Computed values

* Fm-3m K2Se(111) on I4/mmm Ca4As2O(001): r2SCAN+rVV10 with HSE06 band edges E_v(K2Se) - E_v(Ca4As2O) -1.56 eV, E_c(K2Se) - E_c(Ca4As2O) -0.46 eV
* TbPO4(100) on a BaTe2(101) substrate: r2SCAN+rVV10 with HSE06 band edges (remark: 4f levels left out) E_v(TbPO4) - E_v(BaTe2) -3.80 eV, E_c(TbPO4) - E_c(BaTe2) 3.03 eV
* interfacial F_i in GaP/Si(001), 1.69×10¹⁴ per cm²: r²SCAN E(interstitial in Si interior) − E(main interface site) 0.46 eV, energy of the interstitial configuration at the interface, measured from the primary interface site 0.00 eV, energy of an interstitial in GaP away from the interface, relative to the main interface site 0.53 eV
* Fm-3m VN(100) on F-43m CdTe(100): r2SCAN+rVV10 minimum interfacial distance 2.63 Å, dipole potential step across the interface -0.45 eV
* CuAl2(110)/GaF3(0001): r2SCAN+rVV10 minimum interfacial distance 1.82 Å, dipole potential step across the interface -2.94 eV
* TmMg(100)/hexagonal NbN(10-12): r2SCAN+rVV10 work of separation per unit area 4.12 J m⁻², minimum interfacial distance 2.19 Å, CPD -0.92 eV
* Hg0.1875Cd0.8125S0.875Se0.125/Hg0.0625Mg0.9375S0.8125Te0.1875 on ZnSe0.5625Te0.4375(001): HSE06 + spin-orbit coupling E_c(Hg0.0625Mg0.9375S0.8125Te0.1875) - E_c(Hg0.1875Cd0.8125S0.875Se0.125) 1.223 eV, E_v(Hg0.1875Cd0.8125S0.875Se0.125) - E_v(Hg0.0625Mg0.9375S0.8125Te0.1875) 0.060 eV, calculated band gap of Hg0.1875Cd0.8125S0.875Se0.125 1.598 eV, calculated band gap of Hg0.0625Mg0.9375S0.8125Te0.1875 2.880 eV
* Nb3Si(100)/SrO(100): r2SCAN+rVV10 minimum interfacial distance 2.04 Å, dipole potential step across the interface 2.41 eV
* Zn(0001)/B-type pentoxide-structured Ta2O5(111): r2SCAN+rVV10 (remark: this method failed a lab check: a work of adhesion's change between two substrates) interface separation energy 0.48 J m⁻², work of adhesion (lesser of the work of separation and twice the metal surface energy) 0.48 J m⁻², contact angle 100 °
* 4H-SiC/amorphous In0.8Hf0.2O1.6 interface: r2SCAN with hybrid band edges (remark: a learned potential made the glass) valence-edge offset (hole barrier) 2.167 eV
* NiSi(001) on top of TiNb3O6(11-20): r2SCAN+rVV10 with HSE06 band edges (remark: this method failed a lab check: a barrier's change between two metals on one substrate) electron barrier height 0.43 eV, hole barrier height 0.92 eV
* Fm-3m HfO2(110) on F-43m BeS(110): r2SCAN+rVV10 with HSE06 band edges E_v(HfO2) - E_v(BeS) -3.37 eV, E_c(HfO2) - E_c(BeS) -2.02 eV
* MgAl2O4(110)/InGaSb2(100) [zincblende (110)]: r2SCAN+rVV10 work of separation per unit area 0.56 J m⁻², minimum interfacial distance 2.14 Å, dipole potential step across the interface 0.11 eV
* HfPd3 on ZnS(110): r2SCAN with HSE06 band edges (remark: this method failed its lab check) electron barrier height 1.53 eV, hole barrier height 1.83 eV
* RbO(011)/Nb2O5(100): r2SCAN+rVV10 work of separation per unit area 0.52 J m⁻², minimum interfacial distance 2.81 Å, dipole potential step across the interface -3.10 eV
* crystalline MoC on amorphous Al2O3 with 7 O/nm² between them: r2SCAN with HSE06 band edges (remark: a learned potential made the glass; doubtful) hole barrier height 2.992 eV
* AlInP2(001) [zincblende (100)] on a CuBr(100) substrate, lattice match 2: HSE (remark: this method missed its lab check) E_v(AlInP2) - E_v(CuBr) -0.27 eV, E_c(AlInP2) - E_c(CuBr) -0.26 eV
* Nb3Te(100)/YScO3(100): r2SCAN+rVV10 minimum interfacial distance 2.12 Å, dipole potential step across the interface 0.96 eV
* CoAl(110)/ZrO2(−111) (baddeleyite type): r2SCAN+rVV10 interface distance d_int 1.37 Å
* Ag(111)/fluorite-structured CeO2(110): r2SCAN+rVV10 with HSE06 band edges electron barrier height 1.09 eV
* In0.875Al0.125As/In0.3125Al0.6875As0.875Sb0.125, (001) orientation, at the in-plane lattice constant of InP: HSE06 + spin-orbit coupling E_c(In0.3125Al0.6875As0.875Sb0.125) - E_c(In0.875Al0.125As) 0.755 eV, E_v(In0.875Al0.125As) - E_v(In0.3125Al0.6875As0.875Sb0.125) 0.181 eV, calculated band gap of In0.875Al0.125As 0.600 eV, calculated band gap of In0.3125Al0.6875As0.875Sb0.125 1.535 eV
* P4/mbm V3B2(201) on P-4m2 InGaP2(112) [zincblende (110)]: r2SCAN+rVV10 minimum interfacial distance 1.96 Å, dipole potential step across the interface 0.21 eV
* β-Al0.5In0.25Ga1.25O3/β-Al0.25Ga1.75O3, (010) orientation, at the in-plane lattice constant of β-Ga2O3: a dielectric-dependent hybrid + spin-orbit coupling (remark: this method failed a lab check: barrier for holes) E_v(β-Al0.5In0.25Ga1.25O3) - E_v(β-Al0.25Ga1.75O3) 0.069 eV
* Co(0001)/thortveitite-structured Sc2Si2O7(111): r2SCAN+rVV10 (remark: this method failed a lab check: a work of adhesion's change between two substrates) interface separation energy 1.16 J m⁻², work of adhesion (lesser of the work of separation and twice the metal surface energy) 1.16 J m⁻², contact angle 123 °
* P4/mbm Ta3B2(100) on F-43m CdTe(110): r2SCAN+rVV10 (remark: this method failed a lab check: work of separation) work of separation per unit area 1.75 J m⁻²
* GaP(110) on a Rb2S(110) substrate: r2SCAN+rVV10 with HSE06 band edges E_v(GaP) - E_v(Rb2S) 1.42 eV, E_c(GaP) - E_c(Rb2S) 0.67 eV
* CuS(0001)/fcc Co(111): r2SCAN+rVV10 work of separation per unit area 3.16 J m⁻², minimum interfacial distance 2.16 Å, CPD -1.39 eV
* Ru(0001)/zircon-structured HfSiO4(101): r2SCAN+rVV10 with HSE06 band edges electron barrier height 3.68 eV
* VIr on c-BN(110): r²SCAN interfacial energy 4.07 J m⁻²
* Mg2Cu in contact with SiGe(110): r²SCAN interfacial energy 0.64 J m⁻²
* Au3Nb on an amorphous HfO2 substrate: r²SCAN (remark: a learned potential made the glass) metal work function after separation from the dielectric 4.677 eV, unrelaxed interfacial separation energy per unit area 0.827 J m⁻²
* V2AlC(0001)/NbRuSb(110): r2SCAN+rVV10 (remark: this method failed a lab check: work of separation) work of separation per unit area 4.43 J m⁻²